Simulation summary

Calculations on the cesium magnesium cadmium bromide Cs₂MgCdBr₆ (P-3m1) (superlattice with 1/1 periodicity) with LAK (remark: doubtful) yield a hole effective mass (harmonic mean over directions) of 1.406 m0. Calculations on Cd₃ZnS₂Se₂ (Pm) with PBE yield a unit cell dimension a of 7.281 Å, a cell length b of 4.202 Å, a unit-cell parameter c of 7.307 Å, a density of 4.926 g/cc, an average nearest-neighbor distance ⟨dNN⟩ of 2.497 Å and a conventional-cell β of 109.6 °.